Calculated properties

| crystal | space group | case | theory | remark | result |
|---|---|---|---|---|---|
| hafnium zirconate (HfZrO4) | Pc | Ta–Y defect pair (Ta(Hf)–Y(Zr)), polar orthorhombic phase, Hf and Zr in alternate (001) planes, charge -1, spin 1/2, about C1 symmetry, nucleus: Ta with 7 O at 1.95 to 2.29 Å, part of the defect and with the most spin | DD-PBE0 on HSE06 geometries | - | spin density integrated over the atom's Voronoi cell 0.675 electrons |
| ferroelectric o-phase (Pca21) Hf0.5Zr0.5O2 (001) layer between two grounded Mo (110) contacts | - | 8 cation planes thick, ordered alloy, bcc Mo strained to fit the film, abrupt single-domain model, polarization counted from cubic fluorite, with Ti in place of all the outermost cations at its top interface, at the top electrode | LDA on r²SCAN+rVV10 geometries | the same calculation in r2SCAN+rVV10 missed its lab check; includes any change in the interface's bonding | electron barrier change ΔΦn upon polarization switching (away from the electrode minus toward it) -0.88 eV |
| the reaction SiCl* → Cl* + Si* on Si-terminated TaSi2(10-12) precovered with 11.8 Si per nm² | - | 1.53 nm² cell | r²SCAN+rVV10//rev-vdW-DF2 | not checked against measurements; the surface itself rearranges; the layer rearranges into a higher form than its reference, and a lower one may exist | reaction energy with each species adsorbed separately -0.30 eV |
| a-In–Ga–Zn–O with cation ratio In:Ga:Zn = 10:1:1 | - | In atom (bonded to 6 O; 3.68 Å from the defect) at an O vacancy holding one H (charge +1; as H on metal; the missing O was bonded to 1 In, 1 Ga and 1 Zn; nearest metals Ga at 1.8 Å, Zn at 2.0 Å, In at 2.2 Å, In at 3.3 Å and In at 3.7 Å) | HSE06 on r²SCAN geometries | such values missed their lab check, which had only other elements; a learned potential made the glass; the structure isn't a minimum in HSE06 | ¹¹⁵In NQCC (C_Q) 285 MHz |
| amorphous indium zinc oxide with an atomic In:Zn ratio of 1:2 | - | O atom (bonded to 1 In and 3 Zn; 2.74 Å from the defect) at interstitial H (charge -1; as H on metal; nearest metals Zn at 1.6 Å, Zn at 1.9 Å, In at 2.2 Å, Zn at 3.0 Å and In at 3.4 Å) | r2SCAN | such values missed their lab check; a learned potential made the glass; usually not the lowest form at this charge | NQCC C_Q for ¹⁷O 3.28 MHz; asymmetry parameter of the nuclear quadrupole interaction 0.13 |
| WS2 multilayer (5 layers, AbA/BcB/AbA/BcB/CaC stacking, bottom to top) | - | registry given bottom first, anions in caps | optB86b-vdW | not checked against measurements; this method probably binds layers somewhat too strongly | layer-layer binding energy per vdW interface 25.10 meV/Å² |
| single magnesium adatom on the bare NiSi(010) surface indexed in the Pnma setting with b as the smallest lattice parameter | - | - | r²SCAN+rVV10 | probably depends on the cell's size; the thin slab distorts; the surface is metastable, as it has a lower form | nearest-neighbor Ni distance at the lowest-energy site 2.54 Å; height above the topmost atom of the clean surface at the most stable adsorption site 1.24 Å; Bader charge at the preferred adsorption site 1.44 e; absolute Hirshfeld spin moment of the adatom at its most stable site 0.00 μ_B |
| CO2 on the (001) face of Al/Cu-terminated η2-CuAl in the b < c < a setting | - | - | rev-vdW-DF2 | - | adsorption-induced change in zero-point energy 0 eV; sum of net atomic Bader charges over the adsorbate -1.78 e; adsorbate-induced work function change, one adsorbate per 1.23 nm² 0.37 eV; highest harmonic vibrational frequency of the adsorbate 1241 cm^-1 |
| low-cristobalite SiO2(101) (single-silanol coverage: 4.9 nm⁻²) | - | band of the symmetric Si-Cl stretch of Cl bonded to Si (one mode per cell) at the reacting site after the step O-SiMe3* + Si2Cl6 → O-Si(SiCl3)Cl2* + SiMe3Cl (earlier: SiMe3(NMe2) binds at O-H and loses NMe2 as HNMe2; SiCl3 = trichlorosilyl), simulation cell of 1.6 nm² | rev-vdW-DF2 | not checked against measurements; the product may have lower forms; less sure, as it couples to atoms that were held | infrared band strength per cell for out-of-plane polarisation 0.6 km/mol |
| cubic yttrium(III) oxide | - | Cl incorporated on the O sublattice (Cl(O)), charge 0, spin 1/2, about C1 symmetry, nucleus: Y with 5 O at 2.18 to 2.44 Å and 1 Cl at 2.64 Å, with the most spin | DD-PBE0 on HSE06 geometries | hardly checked against measurements for such a metal; the orbital term is left out, and may be large; the isotropic part lacks core polarization | A_iso(⁸⁹Y) -88.8 MHz; axial component b of the ⁸⁹Y hyperfine tensor (where A∥ = a + 2b) -4.95 MHz |
| orthorhombic antimony(III) sulfide | - | P incorporated on the S sublattice (P(S)), 4c Wyckoff site, 3 Sb neighbors, mean distance 2.72 Å | DD-RSH-CAM | an unsure finite-size correction; this method missed its lab check | (-/5+) charge transition level above the VBM 0.69 eV; (-/5+) charge transition level below the CBM 1.12 eV |
| monoclinic Al7 Ga1 N8 | Cm | Be incorporated on the Al sublattice (Be(Al)), chemically ordered alloy, 4b site, 4 N neighbors, mean bond length 1.89 Å | DD-RSH-CAM | a further charge may be stable; this method missed its lab check | max. stable charge state q 1 e |
| rhombohedral antimony tritelluride (Sb2Te3) | R-3m | tetradymite structure, uniaxial tension along [2-1-10], other stresses relaxed | r²SCAN+rVV10 | past the first instability in r2SCAN+rVV10 | separation of the antimony–tellurium neighbours most extended by the load at 20% applied tensile strain 3.301 Å; separation of the antimony–tellurium neighbours most extended by the load at 22.5% applied tensile strain 3.329 Å; separation of the antimony–tellurium neighbours most extended by the load at 24.2% applied tensile strain 3.348 Å; separation of the antimony–tellurium neighbours most extended by the load at 25% applied tensile strain 3.353 Å; separation of the antimony–tellurium neighbours most extended by the load at 25.6% applied tensile strain 3.359 Å; separation of the antimony–tellurium neighbours most extended by the load at 26.2% applied tensile strain 3.363 Å |
| RuAl(110), terrace coverage 6.0 Cl/nm² | - | etch step *RuCl + *Cl → RuCl2(g) (the Ru is an adatom, and takes Cl from the terrace), cell area 1.00 nm² | transition-state theory on RPBE//r²SCAN+rVV10 | not checked against measurements; its electronic state is in doubt; r2SCAN+rVV10's magnetism here may be an artefact; the products lie above the transition state | log10[k(25 °C)/s⁻¹] for crossing the barrier -1.5; log10[k(250 °C)/s⁻¹] for crossing the barrier 4.6; log10[k(600 °C)/s⁻¹] for crossing the barrier 7.8 |
| amorphous indium zinc oxide with an atomic In:Zn ratio of 1:5 | - | O atom (bonded to 1 In and 3 Zn; 1.94 Å from the defect) at interstitial H (charge -1; as a hydroxyl; nearest metals Zn at 2.4 Å, Zn at 2.5 Å, Zn at 2.7 Å, Zn at 2.8 Å and In at 2.8 Å) | HSE06 on r²SCAN geometries | such values missed their lab check; a learned potential made the glass; it may ionize in a larger cell; metals trap two of the electrons, and in HSE06 such forms are almost never as stable as charge +1; includes a lasting rearrangement of the glass | NQCC C_Q for ¹⁷O -1.74 MHz |
| thermal ALD cycle Ru(dmbd)(CO)3 / purge / HCOOH / purge for Ru on Ru(10-15) | - | doses: 10 Pa for 2 s then 100 Pa for 10 s, with 5 s purges, dmbd: 2,3-dimethylbutadiene | a mean-field microkinetic model on RPBE//rev-vdW-DF2 (worse than guessing on published processes) | this model missed its lab check; every site acts as a step edge in the model; the precursor already loosens a ligand as it lands; the model has no sink for the precursor's carbon, so any that stays limits growth; no growth of Ru, with solid C favoured; that may be false, as this functional puts deposition too far uphill | net Ru growth per cycle at 200 °C 0.00 atoms/nm²; net Ru growth per cycle at 300 °C 0.00 atoms/nm² |
| 4H-carborundum | P63mc | Mg–vacancy defect pair (Mg(Si)–V(Si)), first defect on the hexagonal (h) and second on the cubic (k) Si site, net magnetic moment 2 μB when the charge is -2 and 3 μB when it is -3 | r2SCAN | the same atoms are lower as another defect; the spin is unsure; may be a broken-symmetry spin state; the pair isn't bound at some charges; such barriers missed their lab check, and real ones can be far lower | classical electron capture barrier at charge -2 from the configuration coordinate diagram 0.41 eV; Marcus electron-capture barrier, q = -2 0.44 eV |
| wurtzite GaN | P63mc | As on N's site next to Li on Ga's site, charge 0, atom: Ga with 3 N at 1.93 to 1.94 Å and 1 As at 2.34 Å, 2.3 Å from the defect | r²SCAN ΔSCF | such values missed their lab check, which had only other elements; HSE06 may give another structure | change in gallium 2p binding energy from its perfect-crystal value -0.09 eV; initial-state term of ΔEB(Ga 2p) (defective minus perfect crystal) 0.23 eV; final-state term of the Ga 2p CLS (referenced to the defect-free bulk) -0.32 eV |
| (111)-oriented germanium in which every top surface atom carries one H atom | - | etch step (*Ge)GeCl3 + HCl(g) → *GeH + GeCl4(g) (HCl breaking the last Ge-Ge back bond), in-plane cell area of 1.25 nm² | r²SCAN+rVV10 | its k-points omit Γ, so the gap may be too wide | calculated HOMO–LUMO gap of the thin slab before the step, including surface states 1.49 eV; calculated thin-slab band gap including surface states at the transition state 0.82 eV; calculated band gap Eg of the thin slab after reaction (surface states included, any gas-phase product removed) 1.48 eV |
| amorphous HfO2 with 2 Br substituted for each O at 0.8 per nm², from the bare surface | - | recoil ejection of HfBr from the surface, E_kick = 20.77 eV away from the surface along its normal, on HfBr as a whole incl. bridging ligands, single run, 5 Hf-O and 1 Br-Hf anchoring bonds, Hf 1.65 Å below the topmost atom, 1.19 nm² cell, 0 K, fragment tracked as kicked atoms with attached ligands, dissociated ones removed | r²SCAN molecular dynamics | a learned potential made the glass | fragment rise at 14.45 fs 0.56 Å; fragment rise at 28.78 fs 1.07 Å; fragment rise at 43.64 fs 1.57 Å; fragment rise at 58.91 fs 2.04 Å; fragment rise at 76.95 fs 2.56 Å; fragment rise at 95.16 fs 3.02 Å |
| reaction of H3PO4 with Sn(OH)3–OSn(OH)3 (model compound for SnO2) that cleaves the Sn–O linkage in aqueous solution | - | explicit solvation +1 H₂O, etchant 1 mol·L⁻¹, initial binding of the incoming group at the metal | PBE0-D3(BJ)/SMD//B3LYP-D4 | this method missed its lab check; rough, as its top isn't a saddle; the metal has fewer neighbors than in many solids, so may react far more easily than its film; the metal may hold too few waters; ωB97M-V's barriers on metals are below measured ones; forms with a further bridge, which can be much lower, were left out | largest free energy barrier at 25 °C measured from the reactants or any preceding on- or off-pathway minimum 38.1 kJ mol⁻¹; log10 of the pseudo-first-order Eyring rate constant per bond in s⁻¹ at 25 °C and 1 mol/L etchant 6.1 |
| glassy Sc2O3 | - | reaction Sc-O + HF → Sc-F + H-O of one molecule with one Sc-O bond, at one 2.45 Å bond picked as typical, with the attacked Sc bonded to 7 O, and the leaving O to 5 Sc at angles of 89°, 89°, 92° and 155° to the bond | PBE0-D3(BJ) on r²SCAN+rVV10 geometries | a learned potential made the glass | calculated zone-center band gap of the bare supercell before adding the molecule 5.94 eV |
| bare Al(111) | - | surface Al atom (bonded to 9 Al, and to W of the adsorbate; 0.1 Å above the adsorbate-free surface's top heavy atom; one of 3 alike) beside the adsorbed product of the step W(CO)6 → W(CO)5* + CO*, coverage 0.91 per nm² | RPBE ΔSCF on r²SCAN+rVV10 geometries | its lab check passed, but had no case like this; the product may have lower forms | EB(Al 2p3/2) (EF = 0, calibrated to one experimental line) 72.81 eV; Al 2p3/2 binding energy shift relative to the substrate peak 0.16 eV |
| (010)-oriented β-Ga2O3 with a hydroxylated surface, 5.8 terminal and 5.8 bridge-bonded OH per nm² | - | reaction O-H* + Sn(iPr)(NMe2)3 → O-Sn(iPr)(NMe2)2* + HNMe2 (first ligand exchange), surface supercell of 1.37 nm² | r²SCAN+rVV10 | - | transition-state interatomic distance of the H–N bond made in the reaction 1.29 Å; transition-state interatomic distance of the Sn–O bond made in the reaction 2.52 Å; transition-state interatomic distance of the O–H bond broken in the reaction 1.21 Å; transition-state interatomic distance of the Sn–N bond broken in the reaction 2.16 Å; lower bound on ν‡ (imaginary mode, absolute value) 940 cm^-1 |